DFT-PBE gives MnZn4Se5(11-20) surface in #160 (4.1 Å thick film) a net spin moment of 0.5 μB/atom.
DFT-PBEsol gives NiAs-type chromium(II) telluride(11-20) surface in #194 (8.1 Å thick film) a net spin moment of 1.8 μB/atom.
WC gives L10 NiFe(101) surface in #123 (12.3 Å thick film) a net spin moment of 1.7 μB/atom.
DFT-PBE predicts that Mn3Co3S2O4 in #12 has a net spin moment of 1.0 μB/atom.
rev-vdW-DF2 gives an ultrathin sheet of 2H-vanadium(IV) sulfide in #194 (1L) a net spin moment of 0.3 μB/atom.
DFT-PBE gives MnFeB8(110) surface in #10 (7.5 Å thick film) a net spin moment of 0.0 μB/atom.
vdW-DF-C09 gives the (001) surface of Fe2Co2Ni in C2/m (5.5 Å film) a net spin moment of 2.0 μB/atom.
DFT (LDA) gives CoNi2Sn2S2 in #12 (remark: doubtful: the smearing may have much effect on the result) a net spin moment of 0.0 μB/atom.
DFT (LDA) predicts that the (100) surface of Ni3Fe in I4/mmm (5.3 Å film) has a net spin moment of 1.2 μB/atom.
r2SCAN+rVV10 predicts that CuCdSn2O6 in #146 has a net spin moment of 0.1 μB/atom.
DFT-PBEsol gives Mn3Co2Ni7 in P2/m a net spin moment of 1.1 μB/atom.
DFT (LDA) predicts that RhCo in #12 has a net spin moment of 1.0 μB/atom.
DFT-PBE predicts that Mn2Fe3(001) surface in #71 (18.8 Å thick film) (remark: doubtful) has a net spin moment of 0.4 μB/atom.
DFT (LDA) gives an ultrathin sheet of nickel(II) metavanadate in #12 (2-layer) a net spin moment of 0.2 μB/atom.
DFT-PBE gives a (111) film of In (about 8 Å thick, with Ti for the outermost In) a net spin moment of 0.6 μB/atom.
DFT-PBE gives HfVO4 in #14 a net spin moment of 0.2 μB/atom.